[DFT-PBE] elpasolite Cs2KGaF6: net magnetic moment μ = 0.00 Bohr magnetons per atom
[DFT-r2SCAN] D019 Fe3Ga (No. 194): net magnetic moment μ = 1.84 Bohr magnetons per atom
[r2SCAN+D4] S2O2Cl5 (No. 146): net magnetic moment μ = 0.00 Bohr magnetons per atom
[r2SCAN+U+rVV10] double perovskite Cs2NaFeCl6: net magnetic moment μ = 0.00 Bohr magnetons per atom